First-principles data

RhLaTe [F4̄3m] was studied in r2SCAN, where its average volume per atom equals 26 Å3/atom.
TlRb₂NaBr₆ [R3̄] was studied in r2SCAN, where its average volume per atom equals 35 Å3/atom.